[r2SCAN ΔSCF on r2SCAN+rVV10 geometries] amorphous HfO2 with a surface fluorine density of 6.7 nm⁻², surface O atom (bonded to 3 Hf, and to Cl of the adsorbate; 2.6 Å below the adsorbate-free surface's top heavy atom) beside intact adsorbed ClF3, at a coverage of 0.84/nm² (remark: its lab check passed, but had no case like this; one small patch, and a learned potential made the glass; the surface is metastable, as it has a lower form; partly dissociated, with a bond stretched by over 18%; at best metastable, as a reacted form is lower): EB(O 1s) (adsorbate-free surface E_vac = 0, calibrated to one experimental line) = 536.47 eV, O 1s BE shift from the substrate signal = 0.84 eV, O 1s initial-state shift vs. the substrate line = 1.15 eV, final-state (screening) contribution to the O 1s binding energy shift from the substrate line = -0.31 eV